Simulation summary

r2SCAN meta-GGA run on Zr2CSb (R-3m) finished: ρ × λ (worst axis) = 26.3 ×10⁻¹⁶ Ω m²
r2SCAN+rVV10 run on ZrBi3K3S8 (R-3m) finished: avg. Bader vol. (K) = 21.3 Å3, avg. Bader vol. (Bi) = 21.9 Å3, avg. Bader vol. (Zr) = 12.8 Å3, avg. Bader vol. (S) = 32.3 Å3
r2SCAN meta-GGA run on silver trifluoride (AgF3) (P6122) finished: energy separation between the two highest valence bands = 0.22 eV
r2SCAN+rVV10 shifted to the HSE06 gap run on Pa2RaS6 (P-31m) finished: refractive index in the long-wavelength limit = 2.36, clamped-ion dielectric permittivity ε(∞) = 5.56, optical constant n at 589 nm = 2.55, long-wavelength refractive-index anisotropy = 0.189, birefringence Δn at 589 nm = 0.262, Abbe coefficient = 8.0